{"formula": "Li2MgSnSe4", "sg": "#39", "measured": "Li2MgSnSe4 (orthorhombic): density = 3.867 g/cm³ (calculated from X-ray cell)", "xc": "r²SCAN+rVV10", "crystallographic density D_x [g/cm3]": 3.86, "formation energy with respect to competing phases [meV/atom]": 11, "E_coh per atom [eV atom⁻¹]": 3.50}
{"formula": "potassium tetrasilicate", "sg": "#160", "measured": "K2Si4O9 (phase not stated): density = 2.335 g/cm³", "xc": "r2SCAN", "crystallographic density D_x [g/cm3]": 2.06, "formation energy with respect to competing phases [meV/atom]": 56, "E_coh per atom [eV atom⁻¹]": 5.85}
{"formula": "Hf9PdZn3Pb", "sg": "#194", "xc": "r²SCAN+rVV10", "crystallographic density D_x [g/cm3]": 12.36, "formation energy with respect to competing phases [meV/atom]": 170, "E_coh per atom [eV atom⁻¹]": 5.31, "total DOS at the Fermi energy [per eV per atom]": 0.93}
{"formula": "Mn2Pd5Al", "sg": "#55", "xc": "r2SCAN", "crystallographic density D_x [g/cm3]": 9.47, "formation energy with respect to competing phases [meV/atom]": -14, "E_coh per atom [eV atom⁻¹]": 4.45, "total DOS at the Fermi energy [per eV per atom]": 0.23}